Computed values

At the r2SCAN+D3(BJ) level, AlIn3As2Sb2 in Fmm2 (remark: doubtful: it includes the strain energy of another functional's geometry) shows a formation energy from the elements of -0.3 eV per atom.
At the PBE level, Tl2Ti2AsPSe10 in Cm shows a formation energy from the elements of -0.5 eV per atom.